Formula  Symmetry  Case  Method  Remark  Formation enthalpy [eV atom⁻¹]  experimental value
β-quartz GeO2  P6222  -  r2SCAN+D3(BJ)  doubtful: it includes the strain energy of another functional's geometry  -1.65  GeO2 (quartz type, P3121): formation enthalpy -131.7 kcal/mol
ordered MoSe0.5Te1.5  Pm  ultrathin sheet, 1 layer  PBE+D3(BJ)  -  -0.26  -